Simulation summary

| Compound | Theory | Remark | Result |
|---|---|---|---|
| film of fcc Co(100) on tetragonal SnO2(100) | r2SCAN+rVV10 | this method failed a lab check: work of separation | work of separation 2.05 J/m² |
| P-421m BaSe3(001) on P21 HfZrO4(001) [ferroelectric hafnia (100)] | r2SCAN+rVV10 | - | work of separation 0.552 J/m²; shortest distance across 2.59 Å; interface dipole -0.184 eV |
| film of cubic GaP(100) on orthorhombic Y3TaO7(010), lattice match 2 | r2SCAN+rVV10 | - | work of separation 0.831 J/m²; shortest distance across 1.84 Å; interface dipole 0.418 eV |
| film of tetragonal HgCdTe2(100) [zincblende (110)] on tetragonal AgInSe2(101) | r2SCAN+rVV10 | - | work of separation 0.525 J/m²; shortest distance across 2.70 Å; interface dipole -0.378 eV |
| film of ferroelectric orthorhombic HfO2(100) on chalcopyrite CuBS2(101) | r2SCAN+rVV10 | - | work of separation 0.852 J/m²; shortest distance across 1.91 Å; interface dipole -0.0895 eV |
| film of cubic Rb2S(111) on tetragonal Na2HgO2(001), lattice match 3 | r2SCAN+rVV10 | - | work of separation 0.276 J/m²; shortest distance across 2.80 Å; interface dipole -0.245 eV |
| R-3c LaAlO3(10-14) on Pnma NdGaO3(100) | r2SCAN+rVV10 | - | work of separation 3.71 J/m²; shortest distance across 1.91 Å; interface dipole -0.447 eV |
| film of monoclinic Pt3Si(11-1) on cubic CaS(100) | r2SCAN+rVV10 | this method failed a lab check: work of separation | work of separation 1.23 J/m² |
| P63mc CdS(11-20) on P-1 Ca2V2O7(100), fit 2 | r2SCAN+rVV10 | - | work of separation 0.691 J/m²; shortest distance across 2.34 Å; interface dipole 0.596 eV |
| film of tetragonal MgF2(100) on trirutile MgSb2O6(100) | r2SCAN+rVV10 | - | work of separation 2.27 J/m²; shortest distance across 1.98 Å; interface dipole -0.472 eV |
| Cmcm Al2TiO5(010) on F-43m GaAs(110) | r2SCAN+rVV10 | - | work of separation 0.252 J/m²; shortest distance across 1.96 Å; interface dipole 0.332 eV |
| F-43m GaAs(110) on Fd-3m Gd2Ti2O7(110) | r2SCAN+rVV10 | - | work of separation 0.262 J/m²; shortest distance across 1.85 Å; interface dipole 1.11 eV |
| film of cubic LaTe(100) on cubic NaF(100) | r2SCAN+rVV10 | this method failed a lab check: work of separation | work of separation 0.483 J/m² |
| P63mc ZnO(11-20) on I41/amd TiO2(112), fit 3 | r2SCAN+rVV10 | - | work of separation 2.21 J/m²; shortest distance across 1.94 Å; interface dipole -1.00 eV |
| film of monoclinic ZrTe3(001) on cubic GaAs(110) | r2SCAN+rVV10 | this method failed a lab check: work of separation | work of separation 0.407 J/m² |
| film of fcc Cu(111) on orthorhombic YBO3(100) | r2SCAN+rVV10 | this method failed a lab check: work of separation | work of separation 1.18 J/m² |
| film of trigonal ZrSe2(0001) on trigonal HfSe2(0001) | r2SCAN+rVV10 | - | work of separation 0.327 J/m²; shortest distance across 3.73 Å; interface dipole 0.0389 eV |
| P63/mmc Co(0001) on P42/mnm RuO2(100) | r2SCAN+rVV10 | - | work of separation 3.14 J/m²; shortest distance across 1.91 Å |
| Pd(001)/LiF(001) stack | r2SCAN+rVV10 | this method failed a lab check: a work of adhesion's change between two substrates | work of separation 0.490 J/m²; work of adhesion (at most twice the metal's surface energy) 0.494 J/m²; contact angle 140 degrees |
| film of orthorhombic GeS(100) on rhombohedral InGaZnO4(11-20) | r2SCAN+rVV10 | - | work of separation 0.690 J/m²; shortest distance across 1.92 Å; interface dipole 0.0859 eV |
| film of orthorhombic Cu3Sn(100) on cubic BAs(110) | r2SCAN+rVV10 | this method failed a lab check: work of separation | work of separation 1.62 J/m² |
| film of rhombohedral Ni3C(01-12) on tetragonal SrWO4(101) | r2SCAN+rVV10 | this method failed a lab check: work of separation | work of separation 1.02 J/m² |
| film of hexagonal TaS2(0001) on C49 ZrSi2(010), lattice match 4 | r2SCAN+rVV10 | - | work of separation 2.52 J/m²; shortest distance across 2.52 Å; contact potential 2.67 eV |
| P4/nmm LaCuOSe(100) on Cmce LaOS(201) | r2SCAN+rVV10 | - | work of separation 0.988 J/m²; shortest distance across 2.05 Å; interface dipole -0.0525 eV |